DFT results

NiCuO2 (space group P63/mmc) was studied in r²SCAN+U, where its theoretical E_CBM − E_VBM in the gapped spin channel equals 2.77 eV. Au2AgIrBa6 (space group R3) was studied in DFT (r2SCAN), where its ⟨V_Bader⟩(Ba) equals 39.0 Å³, its ⟨V_Bader⟩(Ir) equals 46.1 Å³, its ⟨V_Bader⟩(Ag) equals 49.4 Å³ and its ⟨V_Bader⟩(Au) equals 48.7 Å³.